DFT results

| crystal | space group | functional | average distance from the Zn site to its 8 nearest neighbors [angstrom] |
|---|---|---|---|
| YZn2Si2 | C2/m | PBEsol | 2.649 |